First-principles data

Crystal  Symmetry  Method  Intrinsic resistivity at 300 K [μΩ-cm]
titanium tin sulfide (TiSnS2)  R-3m  DFT (PBEsol)  31
beta-NbH  -  r2SCAN meta-GGA  9
TaNbC2  P63/mmc  DFT (PBEsol)  32
Ta-Pt compound TaPt2  Immm  r2SCAN meta-GGA  14